We ran r²SCAN on PdPt₅Ge₃ in Amm2 (remark: doubtful: the cell and its end members may not have kept one structure) and found that its energy of mixing from Pt2Ge and Pd2Ge in the P-62m structure is -22.56 meV/atom.

When Pd4Pt2Ge3 in Amm2 is calculated with r2SCAN+SOC (remark: doubtful: the cell and its end members may not have kept one structure), the energy of mixing from Pt2Ge and Pd2Ge in the P-62m structure is -42.77 meV/atom.